With HSE06, we obtain for Cs2InBiI6 (space group No. 225) an a-axis length of 12.65 Å, a mass density of 4.437 g/cm^3, an average nearest-neighbor distance of 3.370 Å, a distance from bismuth to the closest atom in its first coordination shell of 3.073 Å and a maximum first-shell Bi–neighbour separation r_max of 3.073 Å.
Calculations on Al4TeSe2S (space group No. 156) with HSE06@PBE yield a calculated energy gap of 1.3 eV.